First-principles data

* Ag3Cu3N2 in P-4m2, -0.75% uniaxial strain along [110]: GGA-PBE volume 17.1 Å³ per atom
* NbSSe in P3m1: PBE+D3(BJ) volume 20.0 Å³ per atom